{"formula": "freestanding (100)-oriented HfO2 thin film 6 cation layers thick, cut from the ferroelectric orthorhombic Pca2_1 phase", "case": "clean 1×2 slab, polar direction c, 1 V_O and 2 substitutional In on Hf sites per 51 Å² cell, dopants in cation layer 2 (surface = 1)", "xc": "one-shot HSE06 on r2SCAN+rVV10 orbitals and geometries", "remark": "not checked against measurements", "E_sol(In) per In, bixbyite In2O3 absorbed, monoclinic HfO2 expelled [eV per In]": 0.722}
{"formula": "a free-standing (100) film of 6 cation layers cut from polar orthorhombic (Pca21) ZrO2", "case": "polar axis c, 1×2 cell, bare, doped with 2 In for Zr and 1 O vacancy per 51 Å² cell, dopants in the middle layers", "xc": "one-shot HSE06 on r2SCAN+rVV10 orbitals and geometries", "remark": "not checked against measurements; the doped film is only metastable; includes a rearrangement of a face", "E_sol(In) per In, bixbyite In2O3 absorbed, monoclinic ZrO2 expelled [eV per In]": 0.810}